Calculated properties

## Ru (space group P63/mmc), free-standing 0.85 nm thick (0001) film, 4 atomic layers, 300 K, current along [11-20]
PBEsol on rescaled r2SCAN geometries results
remark: not checked against measurements
ballistic Landauer conductance per width: 20.1 G₀/nm
ballistic conductance per unit cross-sectional area: 1.83 ×10¹⁵ S/m²
area-normalized ballistic conductance relative to bulk: 1.25
conductivity ratio σ/σ_bulk assuming equal, constant relaxation times: 0.987

## molybdenum (space group Im-3m, No. 229), isolated 1.12 nm thick (110) slab, thickness: 5 atomic layers, top-side adsorbate: ordered N at 7.1 atoms/nm², temperature: 300 K, transport direction: [001]
r2SCAN meta-GGA results
remark: not checked against measurements
ballistic conductance per unit width at E − EF = -0.2 eV: 14.1 G₀/nm
ballistic conductance per unit width at E − EF = -0.1 eV: 13.7 G₀/nm
ballistic conductance per unit width at E − EF = +0.1 eV: 11.1 G₀/nm
ballistic conductance per unit width at E − EF = +0.2 eV: 12.1 G₀/nm

## platinum (space group Fm-3m, No. 225), isolated 0.45 nm thick (111) slab, 2-monolayer film, J ∥ [10-1], 300 K
r2SCAN on rescaled PBEsol geometries results
remark: not checked against measurements
ballistic conductance per unit width at E − EF = -0.2 eV: 11.7 G₀/nm
ballistic conductance per unit width at E − EF = -0.1 eV: 12.3 G₀/nm
ballistic conductance per unit width at E − EF = +0.1 eV: 11.8 G₀/nm
ballistic conductance per unit width at E − EF = +0.2 eV: 9.48 G₀/nm

## Mo3Al (space group Pm-3n, No. 223), isolated 0.75 nm thick (111) slab, thickness 11 atomic layers, two Al-terminated surfaces, T = 300 K, I ∥ [10-1]
r2SCAN meta-GGA results
remark: not checked against measurements; very sensitive to the Fermi level
ballistic conductance per unit width at E − EF = -0.2 eV: 2.63 G₀/nm
ballistic conductance per unit width at E − EF = -0.1 eV: 2.35 G₀/nm
ballistic conductance per unit width at E − EF = +0.1 eV: 3.04 G₀/nm
ballistic conductance per unit width at E − EF = +0.2 eV: 2.70 G₀/nm

## aluminium (space group Fm-3m, No. 225), isolated 2.99 nm thick (100) slab, 15-monolayer film, J ∥ [011], 300 K
RPBE on rescaled r2SCAN geometries results
remark: not checked against measurements
ballistic conductance per unit width at E − EF = -0.2 eV: 50.8 G₀/nm
ballistic conductance per unit width at E − EF = -0.1 eV: 51.4 G₀/nm
ballistic conductance per unit width at E − EF = +0.1 eV: 53.1 G₀/nm
ballistic conductance per unit width at E − EF = +0.2 eV: 54.1 G₀/nm

## iridium (space group Fm-3m, No. 225), isolated 0.77 nm thick (100) slab, thickness: 4 atomic layers, top-side adsorbate: ordered Cl at 6.7 atoms/nm², temperature: 300 K, transport direction: [011]
PBEsol on rescaled r2SCAN geometries results
remark: not checked against measurements
ballistic conductance per unit width at E − EF = -0.2 eV: 15.2 G₀/nm
ballistic conductance per unit width at E − EF = -0.1 eV: 14.2 G₀/nm
ballistic conductance per unit width at E − EF = +0.1 eV: 13.0 G₀/nm
ballistic conductance per unit width at E − EF = +0.2 eV: 10.9 G₀/nm

## ruthenium monoaluminide (space group Pm-3m, No. 221), isolated 0.84 nm thick (110) slab, 4-monolayer film, J ∥ [001], 300 K
RPBE on rescaled r2SCAN geometries results
remark: not checked against measurements; functionals differ widely on its moments
ballistic Landauer conductance per width: 11.8 G₀/nm
ballistic conductance per unit cross-sectional area: 1.07 ×10¹⁵ S/m²
area-normalized ballistic conductance relative to bulk: 0.866
conductivity ratio σ/σ_bulk assuming equal, constant relaxation times: 0.684

## cobalt disilicide (space group Fm-3m, No. 225), isolated 1.84 nm thick (111) slab, 18-atomic-layer slab, both surfaces Si-terminated, unrelaxed spacing of 0.77 Å to the subsurface Co layer, T = 300 K, transport along [1-21]
PBEsol on rescaled r2SCAN geometries results
remark: not checked against measurements
ballistic conductance per unit width at E − EF = -0.2 eV: 19.3 G₀/nm
ballistic conductance per unit width at E − EF = -0.1 eV: 19.7 G₀/nm
ballistic conductance per unit width at E − EF = +0.1 eV: 17.9 G₀/nm
ballistic conductance per unit width at E − EF = +0.2 eV: 15.0 G₀/nm

## copper (space group Fm-3m, No. 225), isolated 0.72 nm thick (100) slab, thickness: 4 atomic layers, top-side adsorbate: ordered H at 7.8 atoms/nm², temperature: 300 K, transport direction: [001]
PBEsol on rescaled r2SCAN geometries results
remark: not checked against measurements
ballistic conductance per unit width at E − EF = -0.2 eV: 7.09 G₀/nm
ballistic conductance per unit width at E − EF = -0.1 eV: 5.83 G₀/nm
ballistic conductance per unit width at E − EF = +0.1 eV: 6.39 G₀/nm
ballistic conductance per unit width at E − EF = +0.2 eV: 6.11 G₀/nm

## elemental silver (space group Fm-3m, No. 225), isolated 1.42 nm thick (111) slab, 6-monolayer film, J ∥ [1-21], 300 K
PBEsol + non-self-consistent spin-orbit coupling on rescaled r2SCAN geometries results
remark: not checked against measurements
ballistic conductance per unit width at E − EF = -0.2 eV: 15.5 G₀/nm
ballistic conductance per unit width at E − EF = -0.1 eV: 15.4 G₀/nm
ballistic conductance per unit width at E − EF = +0.1 eV: 15.9 G₀/nm
ballistic conductance per unit width at E − EF = +0.2 eV: 16.3 G₀/nm

## scandium trialuminide (space group Pm-3m, No. 221), isolated 1.84 nm thick (100) slab, thickness 9 atomic layers, two Al-terminated surfaces, T = 300 K, I ∥ [011]
r2SCAN meta-GGA results
remark: not checked against measurements
ballistic Landauer conductance per width: 11.5 G₀/nm
ballistic conductance per unit cross-sectional area: 0.485 ×10¹⁵ S/m²
area-normalized ballistic conductance relative to bulk: 0.849
conductivity ratio σ/σ_bulk assuming equal, constant relaxation times: 0.868

## nickel monosilicide (space group Pnma, No. 62), isolated 1.79 nm thick (100) slab, 28-atomic-layer slab, both surfaces Si-terminated, unrelaxed spacing of 0.87 Å to the subsurface Ni layer, T = 300 K, transport along [001]
r2SCAN meta-GGA results
remark: not checked against measurements
ballistic Landauer conductance per width: 9.97 G₀/nm
ballistic conductance per unit cross-sectional area: 0.431 ×10¹⁵ S/m²
area-normalized ballistic conductance relative to bulk: 0.859
conductivity ratio σ/σ_bulk assuming equal, constant relaxation times: 0.412